Simulation summary

Crystal	Case	Functional	Remark	Result
amorphous HfO₂ with 6.7 OH/nm²	HfCl4 adsorbed on a full inhibitor layer of butanoic acid (bound by nPrCOOH + OH* → C4H7O2* + H2O; 5.0 per nm²), surface cell area 1.19 nm², p = 10 Pa	transition-state theory on rev-vdW-DF2//r²SCAN+rVV10	not checked against measurements; one patch of a glass that a learned potential made; with estimated vibrations	log10 of the equilibrium fractional coverage by the intact molecule, ignoring reactions (250 °C) -9.5
bare Ru(0001)	reaction [C6H17N2Si]* + Ru(acac)3 → acac* + [C6H17N2Si]Ru(acac)2* (Ru(acac)3 = tris(acetylacetonato)ruthenium) at a full inhibitor layer of bis(dimethylamino)dimethylsilane (bound by SiMe2(NMe2)2 → SiC6H17N2* + ½ H2; 1.9 per nm²), 1.57 nm² cell, gas at 10 Pa	transition-state theory on optB88-vdW//r²SCAN+rVV10	not checked against measurements; from a constrained structure, not a true saddle; with estimated vibrations	log10 of the rate constant of the reaction from the adsorbed state in s⁻¹ (250 °C) -23.6
amorphous SiO₂ with 4.1 OH/nm²	reaction O-[C3H9Si]* + Cu(dmap)2 → O-Cu(dmap)* + [C3H9Si]dmap (Cu(dmap)2 = bis(1-dimethylamino-2-propoxo)copper) at a full inhibitor layer of (dimethylamino)trimethylsilane (bound by SiMe3(NMe2) + H* → SiC3H9* + C2H7N; 2.8 per nm²), less one molecule per cell,, surface cell area 1.45 nm², p = 10 Pa	transition-state theory on ωB97M-V//r²SCAN+rVV10	not checked against measurements; an unconfirmed saddle; one patch of a glass that a learned potential made; the slab has a lower form; with estimated vibrations	log10 of the net rate per site in s⁻¹, ignoring competing reactions (150 °C) -12.2; log10 of the net rate per site in s⁻¹, ignoring competing reactions (250 °C) -10.5; log10 of the net rate per site in s⁻¹, ignoring competing reactions (350 °C) -9.3
bare W(110) surface	reaction C6H6N* + H2O → aniline + OH* at a full inhibitor layer of aniline (bound by aniline → C6H6N* + ½ H2; 2.7 per nm²), surface cell area 1.48 nm², p = 10 Pa	transition-state theory on r²SCAN+rVV10	this method missed its lab check on layers' densities and losses; the loss may only thin the layer	log10 of the net rate per site in s⁻¹, ignoring competing reactions (150 °C) -13.6; log10 of the net rate per site in s⁻¹, ignoring competing reactions (250 °C) -9.6; log10 of the net rate per site in s⁻¹, ignoring competing reactions (350 °C) -6.9; log10 of the net rate per site in s⁻¹, ignoring competing reactions (450 °C) -5.0
(111) face of TiN with a complete fluorine adlayer in the bulk-continuation nitrogen sites	reaction F* + Hf(NMe2)4 → NMe2* + HfF(NMe2)3 (Hf(NMe2)4 = tetrakis(dimethylamido)hafnium), simulation cell cross-section 0.93 nm²	RPBE//r²SCAN+rVV10	not checked against measurements; the product isn't quite the equation's	reaction energy (from the separated reactants to the separated products) 1.04 eV